Simulation summary

When orthorhombic PtAlNbO6 (P2_12_12) is calculated with DFT-r2SCAN, the ρ is 7.37 g/cm^3, the energy above the convex hull of competing phases is 17 meV atom⁻¹ and the cohesive energy is 5.89 eV atom⁻¹.
When monoclinic Na5ReO6 (C2/m) is calculated with r²SCANh, the formation energy is -1.89 eV atom⁻¹.
When orthorhombic AgAsSe3 (Pca2_1) is calculated with r²SCAN+rVV10, the net magnetization is 0.00 μ_B/atom.
We ran r²SCAN+rVV10 on tetragonal ScMnInBi3 (P4/nmm) and found that its maximum local magnetic moment is 4.01 μ_B, its saturation magnetisation μ_0M_s is 0.00 T, its Fermi-level spin polarization magnitude is 0.00 % and its energy advantage of parallel spin alignment over the best alternative arrangement is -105 meV per magnetic atom.
We ran DFT-r2SCAN on tetragonal ZrMoN (P4/nmm) and found that its ρ is 8.27 g/cm^3, its energy above the convex hull of competing phases is 27 meV atom⁻¹, its cohesive energy is 6.65 eV atom⁻¹ and its Fermi-level density of states is 0.39 per eV per atom.
We ran r²SCAN+U+rVV10 on triclinic Bi2NiO5 (P-1) and found that its computed energy gap is 0.66 eV.
When monoclinic TiVPd2Si2 (P2_1/m) (double counting: fixed, bands: pbesol, kelvin: 600) is calculated with PBEsol+DMFT at 600 K with a fixed double counting, paramagnetic, the DMFT spectral gap in the paramagnetic state is 0.0 eV, the DMFT mass renormalization is 1.68, the Sommerfeld coefficient γ per formula unit from DMFT is 20.4 mJ/(mol K²), the maximum persistent local moment μ_loc (one Cartesian component, paramagnetic DMFT) is 0.99 μ_B and the maximum instantaneous local moment along a single axis (DMFT) is 2.17 μ_B.
When monoclinic ZrTiVO6 (P2_1/c) is calculated with r²SCAN+U, the ρ is 5.08 g/cm^3 and the energy above the convex hull of competing phases is 10 meV atom⁻¹.
We ran DFT-r2SCAN on monoclinic Ti2RuO6 (P2_1/c) and found that its computed direct gap Eg^dir is 0.43 eV.
We ran DFT-r2SCAN on Cr3Fe3BP2 (P-62m) and found that its bulk elastic modulus is 176 GPa.
We ran r²SCAN+rVV10 on monoclinic AuRuF7 (C2/c) and found that its formation energy is -1.61 eV atom⁻¹.
When triclinic HfRu5Cu2 (P1) is calculated with DFT-r2SCAN, the formation energy is -0.14 eV atom⁻¹.
We ran DFT-r2SCAN on tetragonal CuBe2GaSe4 (I-4) and found that its ρ is 5.02 g/cm^3, its energy above the convex hull of competing phases is 18 meV atom⁻¹ and its cohesive energy is 3.79 eV atom⁻¹.
When trigonal Ni3Pd6B (P-3) is calculated with a learned potential, on a structure that the potential relaxed and DFT didn't, the volume of the MLFF-optimized structure without DFT optimization is 12.85 Å^3/atom, the formation energy from a machine-learning potential on its own relaxed structure without DFT relaxation is -0.099 eV atom⁻¹ and the MLIP energy above competing phases (MLIP-relaxed structure, no DFT relaxation) is 44 meV atom⁻¹.
When Fe8O9(OH)6 (Pm) is calculated with r²SCAN+U+rVV10, the ρ is 4.41 g/cm^3 and the energy above the convex hull of competing phases is 28 meV atom⁻¹.
When tetragonal CaZrO (I4_1md) is calculated with DFT-r2SCAN, the atomic volume is 17.8 Å^3/atom.